Calculated properties

* GeS2 glass, reaction Ge-S + NH3 → Ge-NH2 + H-S of one molecule with one Ge-S bond, one bond selected for low E_TS, r = 2.14 Å, CN(attacked Ge) = 3 S, CN(leaving S) = 2 Ge, θ(Ge–S–Ge) = 100°: PBE0-D3(BJ) on r2SCAN+rVV10 geometries (remark: barely checked against measurements; a learned potential made the glass; probably about 0.2 eV too low, to judge by coupled cluster on molecules; the attacked bond doesn't fully break) transition-state energy relative to the gas-phase molecule and pristine glass -0.28 eV, reaction barrier measured from the molecule's most stable state beside the bond 1.75 eV
* ligand dissociation Al(CH3CH(CH2)CH3)2Cl(ad) → Al(CH3CH(CH2)CH3)Cl(ad) + CH3CH(CH2)CH3(ad) on Ni2Al3(10-11) (Al-terminated): optB88-vdW//rev-vdW-DF2 (remark: the same calculation in rev-vdW-DF2 missed its lab check) E_TS − E_IS, with the adsorbed reactant as initial state 0.43 eV, transition-state energy relative to the gas-phase reactant -1.69 eV
* Cp adsorbed on Mo/Si-terminated tetragonal MoSi2(110): rev-vdW-DF2 d_min(C–Mo), adsorbate C to surface Mo 2.33 Å, d_min(C–Si), adsorbate C to surface Si 1.96 Å, maximum C-C bond length within the adsorbate 1.56 Å
* amorphous W50Si20N30 with one W atom replaced by Hf, averaged over sites: PBEsol on r2SCAN geometries (remark: not checked against measurements; a learned potential made the glass) substitution energy relative to bulk Hf and bulk W -1.56 eV